a LaMgCu(0001) slab (P6̄2m) was studied in r²SCAN, where its surface energy σ equals 0.98 J/m2. BaZn3Se4 (P3121) was studied in r2SCAN+rVV10, where its G equals 26 GPa and its modulus of elasticity equals 66 GPa. EuIn17SbSe8S9 (P3m1) was studied in HSE, where its computed direct gap Eg^dir equals 1.49 eV. Within HSE, H₆SiC₂P₂O₆ (P6₃) is found to have a computed electronic band gap of 6.77 eV. a CsPa₃O₂N₄(0001) slab (P3̄m1) was studied in r²SCAN, where its electron work function equals 1.58 eV. Mo₂RePt₃ (Pmma) was studied in GGA-PBEsol, where its net magnetization equals 0.00 μ_B/atom. ReI₃ (Pmmn) was studied in r2SCAN+rVV10 (remark: the magnetic order is undecided), where its max. atomic moment equals 0.73 μB, its Js equals 0.09 T and its magnetic energy difference ΔE = E_other − EFM (lowest-energy other order) equals 1 meV per magnetic atom. Within r²SCAN, Cs₈Zr₄Ti₁₂O₃₅Te (P1) is found to have an E_f of -3.08 eV/atom.